Simulation summary

formula; symmetry; theory; result
LaAgAl5; P4/mmm; r²SCAN; bulk elastic modulus 71 GPa
Fe2Pd8In; C2/m; r²SCAN; magnetization M 0.8 Bohr magnetons per atom
Zn2TeO5; C2/c; HSE; "calculated minimum direct energy gap 3.27 eV; calculated electronic band gap E_g with SOC included 3.11 eV; calculated lowest direct energy gap with spin–orbit effects 3.27 eV"
C7H7CaNO6; C2/c; r²SCAN+rVV10; "electron mass 5° off the c-axis 3.5 m₀; electron eff. mass (5° off the (100) normal) 6.3 m₀; electron effective mass along b 6.9 m₀"